Calculated properties

Crystal	Symmetry	Functional	Longitudinal piezoelectric e constant maximised over direction [C/m²]	Piezoelectric coefficient d_33 maximized over crystal orientation [pC/N]	Maximum shear piezoelectric charge constant [pC/N]	Magnitude of the hydrostatic piezoelectric strain constant [pC/N]	Effective g_33 along the optimum direction [mV m/N]	Maximum thickness-mode electromechanical coupling coefficient k_t² [%]
BeCsAsO4	#33	r²SCAN	0.23	4.3	8.4	1.0	67.3	0.9
In2TeSe	#187	r2SCAN+rVV10 and r2SCAN	0.02	0.4	0.7	0.0	3.6	0.0
NbBiCa2O6	#36	r²SCAN	0.08	2.0	11.2	5.0	17.8	0.2
In2AgSbO6	#146	r²SCAN	0.52	3.7	6.8	2.2	33.3	1.3